{"formula": "Sr2(S2O7)(SO4)", "sg": "No. 1", "xc": "r²SCAN+rVV10", "remark": "without LO-TO splitting", "highest optical phonon frequency at Γ [cm^-1]": 1290}
{"formula": "YAgCdP2", "sg": "P3m1", "xc": "r²SCAN+rVV10", "lowest zone-center optical phonon frequency [cm^-1]": 81, "highest zone-centre phonon wavenumber with the longitudinal-optical (LO) correction [cm^-1]": 303}
{"formula": "AuGaAl", "sg": "No. 129", "xc": "r²SCAN", "total magnetic moment per atom [μB per atom]": 0.00}
{"formula": "Rb2Ge2O5", "sg": "No. 9", "xc": "r²SCAN+rVV10", "calculated density [g/cm^3]": 3.96, "formation energy with respect to competing phases [meV atom⁻¹]": 24, "atomization energy per atom [eV atom⁻¹]": 4.61}
{"formula": "CaCd2Sb2", "sg": "P-3m1", "xc": "r²SCAN+rVV10", "electron band mass [m_e]": 0.16}
{"formula": "Cs2Sn2O3", "sg": "P21", "xc": "r²SCAN+rVV10", "total magnetic moment per atom [μB per atom]": 0.00}
{"formula": "Zr2In2Pb5C", "sg": "No. 164", "xc": "r²SCAN", "E_f [eV atom⁻¹]": -0.30}
{"formula": "Bi2HgS4", "sg": "No. 12", "xc": "r²SCAN+rVV10", "V/N [A^3/atom]": 28.6}